[r2SCAN+U+rVV10] orthorhombic ferric oxychloride (space group No. 59): K/G = 1.55, longitudinal elastic wave velocity (vl) = 4.76 km/s, shear wave velocity = 2.80 km/s, mean sound velocity vm = 3.11 km/s, ΘD = 364 K, κL,min = 0.89 W m-1 K-1
[r2SCAN+rVV10] triclinic C30H22Cl6N6Pd (space group No. 2): mh* (7° from c) = 4.9 m0, effective mass of holes at 7° to the ac-plane normal = 13 m0, valence-band hole effective mass at an angle of 9° to a = 17 m0
[r2SCAN+rVV10] LaSnTe (space group P4/nmm): bare conduction-electron plasma energy Ep = 4.60 eV, minimum unscreened plasma energy over polarizations = 2.31 eV, energy of the lowest plasmon mode = 14.56 eV, solar absorptance of an opaque sample = 52 %, visible light transmission (VLT) through a 10 nm film = 53 %, hyperbolic bandwidth = 0.50 eV
[HSE06] orthorhombic BaCaMgBi2 intermetallic (space group No. 36): computed VBM–CBM gap = 0.60 eV
[r2SCAN+rVV10] monoclinic K2CrNpTe4 (potassium chromium neptunium telluride) (space group No. 10): ωp = 1.08 eV, root-mean-square Fermi velocity = 2.68 ×10⁵ m/s, ρλ = 120 ×10⁻¹⁶ Ω m², minimum plasma energy ħω_p = 0.54 eV, largest principal value of ωp = 1.63 eV, best-axis ρλ = 58.5 ×10⁻¹⁶ Ω m²
[r²SCAN] NiTi4S8 (space group C2/m): magnetization M = 0.00 μB per atom
[r²SCAN] tetragonal Sr2PtGa4Sn2 intermetallic (space group No. 139): small-sphere absorption in water over the 400–700 nm range = 12 μm²/μm³, small-sphere absorption in water over the 700–1350 nm range = 4.9 μm²/μm³
[r2SCAN+rVV10] monoclinic AuBa6NP2 (space group No. 14): (ρλ)_max (worst transport axis) = 596 ×10⁻¹⁶ Ω m²
[r²SCAN] tetragonal Mg5PdAu4 intermetallic (space group No. 123): small-sphere absorption in water over the 400–700 nm range = 12 μm²/μm³, small-sphere absorption in water over the 700–1350 nm range = 2.0 μm²/μm³
[r²SCAN] tetragonal NiPd4Zn3 intermetallic (space group No. 123): number of 3d electrons per nickel atom in filled states = 8.9, EF-referenced center of mass of the occupied Ni 3d partial DOS = -1.42 eV, number of 4d electrons per palladium atom in filled states = 9.5, EF-referenced center of mass of the occupied Pd 4d partial DOS = -3.32 eV, number of 3d electrons per zinc atom in filled states = 10, EF-referenced center of mass of the occupied Zn 3d partial DOS = -7.44 eV
[r²SCAN] triclinic CrCo3Ni intermetallic (space group No. 2): number of 3d electrons per chromium atom in filled states = 5.1, EF-referenced center of mass of the occupied Cr 3d partial DOS = -2.81 eV, number of 3d electrons per cobalt atom in filled states = 7.8, EF-referenced center of mass of the occupied Co 3d partial DOS = -2.77 eV, number of 3d electrons per nickel atom in filled states = 8.8, EF-referenced center of mass of the occupied Ni 3d partial DOS = -2.41 eV
[r²SCAN] tetragonal Zn8In intermetallic (space group No. 139): DOS at EF = 0.28 per eV per atom